crystal & case & theory & remark & result \\
\hline
thermal ALD of Rh on Rh(111) from [RhCl(CO)2]2, then chd & doses: 10 Pa for 2 s then 100 Pa for 10 s, with 5 s purges, chd: 1,3-cyclohexadiene & a mean-field microkinetic model on rev-vdW-DF2 (worse than guessing on published processes) & this model missed its lab check; the model has no sink for the precursor's carbon, so any that stays limits growth; unlimited, CVD-like growth from an endless supply of gas, with solid C favoured & net number of Rh atoms deposited per unit area per cycle at 300 °C 0.24 atoms/nm²; net number of Rh atoms deposited per unit area per cycle at 400 °C 1.3 atoms/nm² \\
thermal ALD of RhSi on Si-terminated MnP-type RhSi(011) (axes b < a < c) from RhF6, then Si2H6 & doses: 10 Pa for 2 s then 100 Pa for 10 s, with 5 s purges & a mean-field microkinetic model on RPBE//rev-vdW-DF2 (worse than guessing on published processes) & this model missed its lab check; some by-products' volatility is assumed; saturation is unsure, as dense layers rebuild the surface; self-limited growth; the amount may depend on the film's assumed reach & net number of Rh atoms deposited per unit area per cycle at 200 °C 4.1 atoms/nm²; net number of Si atoms deposited per unit area per cycle at 200 °C 4.1 atoms/nm²; net number of Rh atoms deposited per unit area per cycle at 300 °C 3.8 atoms/nm²; net number of Si atoms deposited per unit area per cycle at 300 °C 3.8 atoms/nm² \\